Crystal & Symmetry & Case & Theory & N(E) within ~0.4 eV of E_F [states/eV per atom] \\
\hline
Ca2MgPt7P3 & I-4m2, #119 & neutral calcium-site vacancy, 26-atom simulation cell & DFT (r2SCAN) & 0.351 \\
Mg3PtPd2Zn3 & P-62m, #189 & neutral interstitial oxygen atom, 27-atom simulation cell & hybrid DFT (HSE06) & 0.252 \\